First-principles data

[DFT (r2SCAN)] Sr11Ru10O33 (P-1, No. 2): spacing between the uppermost valence band and the next one of like spin = 0.01 eV
[DFT (r2SCAN)] Tl4Pa3NpO12 (Im-3m, No. 229): spacing between the uppermost valence band and the next one of like spin = 0.40 eV
[r²SCAN+U+rVV10] KPuVBr6 (P-31c): spacing between the uppermost valence band and the next one of like spin = 0.00 eV, energy separation between the spin-up and spin-down valence-band maxima = 1.85 eV
[r²SCAN+U] BaV3O8 (P21/m, No. 11): spacing between the uppermost valence band and the next one of like spin = 0.00 eV
[r²SCAN+rVV10] PdPtBr6 (P-31m, No. 162): spacing between the uppermost valence band and the next one of like spin = 0.00 eV
[DFT (r2SCAN)] Rb2PaPuO6 (P4/mmm, No. 123): spacing between the uppermost valence band and the next one of like spin = 0.00 eV
[r²SCAN+rVV10] CsMgRuCl6 (P312): spacing between the uppermost valence band and the next one of like spin = 0.00 eV
[r²SCAN+U] NiScTeO6 (P42nm, No. 102): spacing between the uppermost valence band and the next one of like spin = 0.23 eV